Computed values

Task: estimate the Stillinger-Weber (force field) result for ordered HgS$_{0.5}$Se$_{0.5}$ (space group Cm, no. 8).
Answer: bulk modulus 59 GPa

Task: estimate the SevenNet-0 (machine-learned potential) result for Zn$_{4}$InAlO$_{7}$ (space group P6$_{3}$/mmc, no. 194).
Answer: shear modulus (Hill average) 46.59 GPa, Young's modulus (Hill average) 126.5 GPa, elastic constant C11 208.2 GPa, elastic constant C12 122.4 GPa, elastic constant C13 106.0 GPa and elastic constant C33 247.3 GPa